First-principles data

## cubic boron monoarsenide, substitutional Fe on the B site, 1 in 27
r²SCAN results
net spin moment of the cell: 1 μB
largest spin moment on one atom: 1.332 μB

## Mg₆ZrS₈ (magnesium zirconium sulfide) (I4/mmm, #139), substitutional Sb on the S site (6-fold site), 1 in 16
mBJ results
remark: doubtful
net spin moment of the cell: 0.333 μB
largest spin moment on one atom: 0.102 μB

## Na₅MoNO₄ (Cmcm, #63), substitutional S on the N site, 1 in 4
r²SCAN results
net spin moment of the cell: 1 μB

## Cs₂NaTlF₆ (cesium sodium thallium fluoride) (Fm3̄m, #225), substitutional Si on the Tl site, 1 in 4
HSE results
remark: doubtful
net spin moment of the cell: 0.000 μB
largest spin moment on one atom: 0.000 μB